| crystal | space group | system | functional | remark | result |
|---|---|---|---|---|---|
| AlAsSeZn | R3m, rhombohedral | carriers: holes | HSE06 with spin-orbit coupling where it matters, at 300 K | - | density-of-states mass of the holes in HSE06 0.53 mₑ |
| C4Si4Zn | P-3m1, trigonal | carriers: holes | HSE06 with spin-orbit coupling where it matters, at 300 K | - | density-of-states mass of the holes in HSE06 2.31 mₑ |
| HNZr | F-43m, cubic | - | HSE06 with spin-orbit coupling where it matters, at 300 K | - | density-of-states mass of the holes in HSE06 4.83 mₑ |
| Tl2O (thallium(I) oxide) | R-3m, rhombohedral | - | DFT-HSE06 | - | density-of-states mass of the holes in HSE06 2.48 mₑ; density-of-states mass of the electrons in HSE06 0.65 mₑ; complexity factor of the holes in HSE06 26.2; hole mass in HSE06, in the lightest direction 0.26 mₑ; hole mass in HSE06, in the heaviest direction 0.32 mₑ; least vertical distance from the holes' band to the next, near its edge, in HSE06 0.53 eV |
| rhombohedral germanium selenide | R3m, rhombohedral | - | DFT-HSE06 | - | density-of-states mass of the holes in HSE06 1.42 mₑ; complexity factor of the holes in HSE06 13.3; hole mass in HSE06, in the lightest direction 0.20 mₑ; hole mass in HSE06, in the heaviest direction 0.53 mₑ; least vertical distance from the holes' band to the next, near its edge, in HSE06 2.18 eV; assured complexity factor of the holes in HSE06 13.2 |
| AlSiP | P3m1 | - | HSE06 with spin-orbit coupling where it matters, at 300 K | - | density-of-states mass of the holes in HSE06 0.91 mₑ |
| ilmenite-type TiSnO3 | R-3 | - | HSE06 with spin-orbit coupling where it matters, at 300 K | - | density-of-states mass of the holes in HSE06 0.48 mₑ |
| Ba2Sr4PbFe4O10Br6 | P-4m2 | carriers: holes | HSE06 with spin-orbit coupling where it matters, at 300 K | without spin-orbit coupling | density-of-states mass of the holes in HSE06 0.74 mₑ |
| tetragonal scheelite BVO | - | - | HSE06 with spin-orbit coupling where it matters, at 300 K | - | density-of-states mass of the holes in HSE06 4.19 mₑ |
| O4PbSr3 | I-43m, cubic | carriers: holes | HSE06 with spin-orbit coupling where it matters, at 300 K | - | density-of-states mass of the holes in HSE06 0.26 mₑ |
| BeGaNS | R3m, rhombohedral | carriers: holes | HSE06 with spin-orbit coupling where it matters, at 300 K | - | density-of-states mass of the holes in HSE06 1.15 mₑ |
| Be3P2 (beryllium phosphide) | I-42d, tetragonal | - | HSE06 with spin-orbit coupling where it matters, at 300 K | - | density-of-states mass of the holes in HSE06 0.46 mₑ |